Within r²SCAN, tetragonal V₅Cr₃ (space group P4/mmm) is found to have a nearest-neighbour V–Cr distance of 2.51 angstrom. tetragonal Ag₂CuSiS₄ (space group I4̄) was studied in r²SCAN, where its nearest-neighbour Si–S distance equals 2.14 angstrom, its nearest-neighbour Cu–S distance equals 2.28 angstrom and its nearest-neighbour Ag–S distance equals 2.52 angstrom. orthorhombic MgIr₃ (space group Imm2) was studied in r²SCAN, where its nearest-neighbour Mg–Ir distance equals 2.65 angstrom. Within r²SCAN, monoclinic CsRbMoO₄ (space group P2₁/m) is found to have a nearest-neighbour Mo–O distance of 1.76 angstrom, a nearest-neighbour Rb–O distance of 2.88 angstrom and a nearest-neighbour Cs–O distance of 3.18 angstrom.